Calculated properties

We ran r2SCAN + spin-orbit coupling on Zn4OS3 (P-43m, #215) and found that its r2SCAN gap with the coupling is 1.52 eV.
We ran r2SCAN + spin-orbit coupling on NaBiCd2F8 (I4/mmm, #139) and found that its r2SCAN gap with the coupling is 4.25 eV.
When RbNaTl2Cl4 (P2/m, #10) is calculated with r2SCAN + spin-orbit coupling, the r2SCAN gap with the coupling is 3.16 eV.
We ran r2SCAN + spin-orbit coupling on Cu2SiO3 (Imm2, #44) and found that its r2SCAN gap with the coupling is 0.93 eV.